Simulation summary

When GaZr4N4 (P4mm) is calculated with r2SCAN, the bulk modulus is 185 GPa.
We ran r2SCAN on ReMnCo2 (Cmcm) and found that its bulk modulus is 220 GPa.
When Sc2TiN3 (No. 12) is calculated with r2SCAN, the bulk modulus is 240 GPa.
When MgV2Mo6S16 (No. 58) is calculated with r2SCAN, the bulk modulus is 55 GPa.
We ran r²SCAN+rVV10 on CsSc3O5 (No. 62) and found that its bulk modulus is 107 GPa.
We ran r2SCAN on NiIr2 (Immm) and found that its bulk modulus is 330 GPa.
We ran r²SCAN+rVV10 on GaSb2 (No. 160) and found that its bulk modulus is 51 GPa.
We ran r2SCAN on Ce2ThCmO8 (No. 123) and found that its bulk modulus is 187 GPa.